crystal & space group & case & method & remark & result \\
\hline
rhombohedral BiAlO3 & R3c & native oxygen interstitial & r2SCAN with HSE06 band edges & further charges may be stable & ε(0/2-) − Ev 2.79 eV; Ec − ε(0/2-) 1.34 eV \\
triclinic ordered GeSe0.75S0.25 & P-1 & native sulfur interstitial, at the defect's most favorable μ limit & r2SCAN+rVV10 with HSE06 band edges & further charges may be stable & formation energy (charge +2, Fermi level at VBM) 1.51 eV; formation energy (charge +1, Fermi level at VBM) 1.91 eV; formation energy (charge 0, Fermi level at VBM) 1.74 eV; formation energy (charge -2, Fermi level at VBM) 3.73 eV \\